Calculated properties

Within r²SCAN, Ca on Hf's site next to Nb on Hf's site in monoclinic HfO2 (P21/c) (charge -1) is found to have a Bader charge of Hf (mean over 2 atoms 4.4 Å from the defect's centre) of 2.65 e and a Bader charge of Hf (one atom 4.5 Å from the defect's centre) of 2.64 e.